Simulation summary

We ran DFT (r2SCAN) on a neutral In vacancy (site 6 of 8) in In8P5As3 [P3m1] (48-atom cell, from the pure elements) and found that its defect formation enthalpy ΔHf is 4.46 eV. When a neutral Ge vacancy (site 4 of 14) in SnGe14Si [R3m] (48-atom cell, from the pure elements) is calculated with DFT (r2SCAN) (remark: doubtful: a label or description may not fit the structure that was computed), the defect formation enthalpy ΔHf is 2.53 eV. When the Va_Al^0 defect (next to 2 As and 2 P) in AlAsGa2P2 [Pmm2] (24-atom supercell, elemental reference states) is calculated with DFT (r2SCAN), the defect formation enthalpy ΔHf is 4.68 eV. We ran DFT (r2SCAN) on the Va_P^0 defect in InPSr [P3m1] (27-atom supercell, elemental reference states) (remark: doubtful) and found that its defect formation enthalpy ΔHf is 2.82 eV. When the Va_Ni^0 defect (next to 12 Ni) in AlNi7 [Fm-3m] (32-atom supercell, Al-rich conditions) is calculated with optPBE-vdW (remark: doubtful: it includes the strain energy of another functional's geometry), the defect formation enthalpy ΔHf is 1.31 eV. We ran r2SCAN+SOC on a neutral Sr vacancy in SrMg2PtIn [I4mm] (25-atom cell, from the pure elements) (remark: doubtful: it includes the strain energy of another functional's geometry) and found that its defect formation enthalpy ΔHf is 2.27 eV. When the Va_F^0 defect (5-fold site) in AgCs2F5 [P4/mmm] (32-atom supercell, elemental reference states) is calculated with DFT (PBEsol) (remark: doubtful), the defect formation enthalpy ΔHf is 1.54 eV. We ran BLYP on the Va_Nb^0 defect in Co2IrNb [P4/mmm] (32-atom supercell, elemental reference states) (remark: doubtful: it includes the strain energy of another functional's geometry) and found that its defect formation enthalpy ΔHf is 2.73 eV. When the H_i^0 defect in HfSe6TaTi [P3m1] (36-atom supercell, elemental reference states) is calculated with DFT (r2SCAN) (remark: doubtful: it includes the strain energy of another functional's geometry), the defect formation enthalpy ΔHf is 0.78 eV. We ran DFT (PBEsol) on the Zn_Mg^0 defect in Mg3O4Zn [P-43m] (32-atom supercell, elemental reference states) and found that its defect formation enthalpy ΔHf is 2.35 eV. When a neutral Se vacancy (next to 1 As) in a sheet of AsSe2 (30-atom cell, Se-rich) is calculated with r2SCAN+D3(BJ)-ATM (remark: doubtful: it includes the strain energy of another functional's geometry), the defect formation enthalpy ΔHf is 0.92 eV. We ran hybrid DFT (HSE06) on the Va_O^0 defect (site 4 of 4) in O8Ru3Ti [P2/m] (48-atom supercell, elemental reference states) (remark: doubtful: it includes the strain energy of another functional's geometry) and found that its defect formation enthalpy ΔHf is 4.32 eV. We ran hybrid DFT (HSE06) on the Rh_Bi^0 defect (5-fold site) in Bi4Pt2Rh [C2/m] (28-atom supercell, elemental reference states) (remark: doubtful: it includes the strain energy of another functional's geometry) and found that its defect formation enthalpy ΔHf is 2.50 eV. We ran hybrid DFT (HSE06) on the La_Na^0 defect (site 2 of 2) in BiLaNa2Te4 [P2/m] (32-atom supercell, elemental reference states) (remark: doubtful: it includes the strain energy of another functional's geometry) and found that its defect formation enthalpy ΔHf is -0.48 eV. When a neutral S vacancy (site 2 of 3) in Ca6S5 [C2/m] (33-atom cell, S-rich) is calculated with hybrid DFT (HSE06) (remark: doubtful: it includes the strain energy of another functional's geometry), the defect formation enthalpy ΔHf is 4.96 eV. When the Va_Sr^0 defect (14-fold site) in Ga8Sr3 [P-1] (44-atom supercell, Ga-rich conditions) is calculated with hybrid DFT (HSE06) (remark: doubtful: it includes the strain energy of another functional's geometry), the defect formation enthalpy ΔHf is 1.29 eV.